DFT results

We ran LAK on r2SCAN geometries on Ge (Fd-3m) substitutionally doped with 1.4×10²¹ cm⁻³ Cd (3.12 at.%) (periodic dopants in the neutral charge state, undoped r2SCAN lattice vectors, spin-orbit effects omitted, bottom of the conduction band taken at L) (remark: not checked against measurements) and found that its Ec(Γ) − E_CBM in the undoped host is 0.032 eV, its change in Γ-valley energy upon doping, measured from the conduction band edge is -0.004 eV, its position of the conduction band's Δ minimum (k = 0.81 ΓX) with respect to Ec before doping is 0.301 eV and its dopant-induced change in the offset from the band edge of the conduction valley at 0.81 of the Γ–X line is 0.016 eV.
We ran ωB97M-V/SMD//B3LYP-D4 on the H3PO4-facilitated rupture of the Si–N linkage SiF2-NH by H2O in a cyclic SiF2NH(SiH2NH) cluster model of silicon nitride under aqueous conditions (3 extra explicit H2O, [etchant] = 1 M, associative pathway) (remark: this method missed its lab check) and found that its Gibbs free energy of association of the separated reactants into the reactant complex at 25 °C is 24.1 kJ/mol, its G_rel of the 1st TS (forming Si–O bond, 25 °C, zero at separated reactants) is 29.0 kJ/mol, its ΔG(INT1, adduct) at 25 °C relative to separated reactants is 20.7 kJ/mol, its TS2 free energy vs. free reactants (3 H transfers, 25 °C) is 36.6 kJ/mol, its Gibbs free energy of the second intermediate (adduct) relative to the separated reactants at 25 °C is -63.8 kJ/mol and its ΔG‡ for Si-O bond formation via TS3 measured from the separated reactants at 25 °C is -29.4 kJ/mol.